monoclinic O2 S2 Sn1 Sr2 (010) (C2/m, no. 12), thickness t = 5.7 Å by hybrid DFT (HSE06) => ionization potential 4.44 eV
monoclinic Bi4 S1 Se1 Te4 (P2/m, no. 10) by vdW-DF3-opt2 => maximum zone-centre vibrational frequency of the computational cell 173.9 cm^-1, formation energy referenced to the R-3m phases of Bi$_2$Te$_2$Se and Bi$_2$Te$_2$S 2.306 meV per atom
tetragonal Ni5 Si1 Zr1 (P4/mmm, no. 123), $\mathrm{Ni_{Si}}^{0}$ center, supercell of 28 atoms by DFT (r2SCAN) => mean radial displacement of the defect's first coordination shell (positive outward) 0.029 Å, displacement d$_{max}$ of the most displaced host atom 0.030 Å
orthorhombic C3 Nb1 Ta2 (Cmcm, no. 63) by MACE-MPA-0 (machine-learned potential) => shear modulus (VRH average) 206.0 GPa, aggregate Young's modulus Y (VRH) 520.9 GPa, ν$_{VRH}$ 0.264, aggregate compressional wave velocity V$_P$ 7.304 km s⁻¹, polycrystalline transverse sound velocity 4.135 km s⁻¹, elastic-constant Debye temperature T$_D$ 610.5 K
orthorhombic Au1 Co2 Sc5 (Fmmm, no. 69), $\mathrm{Cu_{Au}}$ center, 1 of 4 replaced by r²SCAN+rVV10 => DOS within ~0.4 eV of E$_F$ 0.950 states/eV per atom
Ir4 Ni1 Rh4, (110) surface slab, thickness: approx. 11 Å, indexing: ordered cell, substitution: Pd for outermost Ir by hybrid DFT (HSE06) => calculated energy gap 0.00 eV
monoclinic ordered Ta$_{0.25}$Nb$_{0.75}$P (Cm, no. 8) by r²SCAN+SOC (remark: doubtful: the average over energy may be far from the value at the Fermi level itself, and can even change the other way) => DOS within ~0.4 eV of E$_F$ 0.201 states/eV per atom
tetragonal Cs1 O1 S2 V2 (P4/mmm, no. 123), $\mathrm{Mn_{V}}$ center, 1 of 8 replaced by hybrid DFT (HSE06) => cell spin magnetic moment 2 μ_B, max. atomic spin moment m$_s$ 4.170 μ_B
monoclinic Mo2 Nb1 S10 Ta2 (Cm, no. 8) by rVV10 => mean atomic volume 19.3 A^3/atom
orthorhombic Mo1 Si1 Zr1 (001) (Pnma, no. 62), thickness t = 12.3 Å by MS-B86bl => DOS within ~0.2 eV of E$_F$ 0.584 states/eV per atom
trigonal Al3 As2 In1 Sb2 (P3m1, no. 156) by optB88-vdW (remark: doubtful: it includes the strain energy of another functional's geometry) => ΔE$_f$ -0.29 eV atom⁻¹
rhombohedral Al8 Mg1 Sr3 (R3m, no. 160) by DFT (LDA) (remark: doubtful) => DOS within ~0.4 eV of E$_F$ 0.564 states/eV per atom
rhombohedral Hg1 In4 P4 S1 (R3m, no. 160) by DFT (r2SCAN) => ΔE$_f$ -0.36 eV atom⁻¹
chalcopyrite AgGaSe2 (I-42d), Pd substituting for Ag, 1 in 10 by LMBJ => cell spin magnetic moment 1 μ_B, max. atomic spin moment m$_s$ 0.627 μ_B
orthorhombic magnesium orthogermanate (Mg$_2$GeO$_4$) (Pbam, no. 55), (010) surface, thickness t = 9.0 Å by hybrid DFT (HSE06) => calculated energy gap 5.07 eV [observed: Mg2GeO4 (spinel, Fd-3m): optical gap = 5.1 eV (film, spectroscopic ellipsometry)]
tetragonal Ca1 Sr8 (I4/mmm, no. 139) by r²SCAN+rVV10 => DOS within ~0.2 eV of E$_F$ 1.220 states/eV per atom